Computed values

single hafnium adatom at a close-packed step of Ir(100)
functional: transition-state theory on r2SCAN+rVV10
remark: this method missed its lab check on barriers
per-path rate constant for interlayer hopping down the step at 25 °C: 1.5e-22 s⁻¹
per-path rate constant for interlayer hopping down the step at 100 °C: 1.1e-15 s⁻¹
per-path rate constant for interlayer hopping down the step at 250 °C: 7.2e-08 s⁻¹
per-path rate constant for interlayer hopping down the step at 400 °C: 0.0016 s⁻¹